First-principles data

Calculations on MgGa3 (Pm-3m) with DFT (r2SCAN) yield a net magnetization of 0.00 μB per atom.

Calculations on a 0.92-micrometre layer of Ga2AsP containing 1 × 10¹⁵ dopant atoms per cubic centimetre with DFT (PBEsol) yield a formation energy with respect to the binary compounds of 8.4 meV atom⁻¹.

Calculations on ScTi10As12 (P3m1) with DFT (r2SCAN) yield a calculated band gap E_g of 0.00 eV.

Calculations on AgTi2TaS6 (R-3) with r²SCAN+rVV10 yield a formation energy from the elements of -1.25 eV/atom.

Calculations on K2NaInO3 (Cmme) with DFT (r2SCAN) yield a density of 3.42 g cm⁻³, an energy relative to competing phases of 38 meV atom⁻¹ and an atomisation energy per atom of 3.53 eV/atom.

Calculations on a type-B NiSi2 film on Si (Pt first, plane 2 at 1/3 Al occupancy, dopant density 3×10²⁰ cm⁻³) with PBEsol interface lineup with HSE06 bulk band edges including spin-orbit coupling yield an electron barrier height of 0.823 eV.

With DFT (r2SCAN), we obtain for Ba2ScInO5 (Ima2) a formation energy from the elements of -2.87 eV/atom.

Calculations on Na2BiF5 (Amm2) with DFT (r2SCAN) yield a volume of 14.1 Å^3/atom.